Computed values

## Rb$_2$Ag$_2$SrBr$_6$ in No. 12
r2SCAN+rVV10 shifted to the HSE06 gap results
refractive index at 589 nm (at 10° from c): 1.76
refractive index at 589 nm (along b): 1.79
refractive index at 589 nm (at 19° from a): 1.84

## ScZrAu$_2$Ga$_2$ in No. 187
DFT (r2SCAN) results
nearest neighbours (Au–Ga): 2.57 Å
nearest neighbours (Sc–Ga): 2.90 Å
nearest neighbours (Zr–Au): 2.93 Å

## Sr$_2$Ni$_4$GaGe$_3$ in No. 115
DFT (r2SCAN) results
reflectance (450 nm): 41 %
reflectance (550 nm): 57 %
reflectance (633 nm): 64 %
reflectance (650 nm): 65 %

## SrPdGa$_2$Ge in No. 63
DFT (r2SCAN) results
absorption of a small sphere in water (400 to 700 nm): 17 μm²/μm³
absorption of a small sphere in water (700 to 1350 nm): 5.7 μm²/μm³

## BaCaFe4O8 in P-31m
r2SCAN+U results
shear modulus: 41.4 GPa
Young's modulus: 109 GPa
Poisson ratio: 0.32
density: 4.48 g/cm³
hydrostatic bulk modulus: 102 GPa
universal anisotropy index: 0.17

## LuPuO$_4$ in No. 123
DFT (r2SCAN) results
energy of formation: -3.5 eV/atom

## GdO2 in C2/m
DFT (r2SCAN) results
electrons per atom (filled shells, Gd 5d): 1.2
band centre from the valence band top (filled shells, Gd 5d): -2.69 eV
electrons per atom (filled shells, Gd 4f): 7.1
band centre from the valence band top (filled shells, Gd 4f): -2.47 eV
electrons per atom (filled shells, O 2p): 4.6
band centre from the valence band top (filled shells, O 2p): -2.49 eV

## Ca$_2$NiRuGe$_2$ in No. 115, 99Ru Mössbauer spectrum
DFT (r2SCAN) results
isomer shift against Ru metal (Ru): -0.36 mm/s
quadrupole coupling (Ru): -0.16 mm/s
field gradient Vzz (Ru): -2.08 ×10²¹ V/m²
field gradient's asymmetry (Ru): 0.00

## SrEuNiWO$_6$ in No. 216
r2SCAN+U results
sizes of spin moments (with spin-orbit coupling, Eu): 6.74 μB
sizes of spin moments (with spin-orbit coupling, Ni): 1.70 μB

## NaAcTe$_2$O$_8$ in No. 82
r2SCAN shifted to the HSE06 gap results
refractive index at long wavelengths: 1.85
electronic permittivity: 3.41
refractive index at 589 nm: 1.88
birefringence at long wavelengths: 0.026
birefringence at 589 nm: 0.026
Abbe number: 32

## Na$_7$Fe$_3$O$_8$ in No. 2
DFT (r2SCAN) results
mean field temperature: 890 K
Curie Weiss temperature: -837 K
magnon bandwidth: 108 meV
fastest magnon speed: 31 km/s
slowest magnon speed: 5.6 km/s

## Mo2Al in P-3m1
DFT (r2SCAN) results
mean interband ε2 from 800 to 2500 nm: 21